| Compound | System | Method | Remark | Quadrupole coupling C_Q of ¹⁷O [MHz] |
|---|---|---|---|---|
| low-density a-InGaZnO4 model with ρ = 5.24 g·cm⁻³ | O atom (bonded to 2 In and 2 Zn; 3.52 Å from the defect) at an O vacancy (charge +2; the missing O was bonded to 1 In, 2 Ga and 1 Zn; nearest metals Ga at 1.9 Å, Ga at 2.0 Å, Zn at 2.1 Å, In at 2.5 Å and Zn at 3.7 Å) | LAK on r2SCAN geometries | such values missed their lab check; a learned potential made the glass; includes a lasting rearrangement of the glass | -3.90 |